Simulation summary

A Zn atom (bonded to 5 O; 3.71 Å from the defect) at an O vacancy (charge 0; the missing O was bonded to 1 In and 2 Ga; nearest metals In at 1.6 Å, Ga at 1.6 Å, Ga at 2.5 Å, Ga at 3.3 Å and Ga at 3.6 Å) in low-density a-InGaZnO₄ (ρ = 4.75 g/cm³) was studied in r²SCAN (remark: not checked against measurements; a learned potential made the glass; includes a lasting rearrangement of the glass; with the core hole its sign may differ), where its initial-state Zn 1s binding-energy shift (relative to its element's mean in the defect-free film) equals -0.11 eV and its initial-state Zn 1s binding-energy shift (relative to the same atom without the defect) equals -0.07 eV.